With B3LYP-D4/C-PCM with no outer waters, we obtain for [Fe(CN)₃(H₂O)₃]⁻ in aqueous solution (octahedral, quintet, ligand bound by 3 C; ligand, in any protonation state: cyanide) (remark: a species may have a lower form) a harmonic frequency of the highest-energy normal mode of 3837 cm^-1.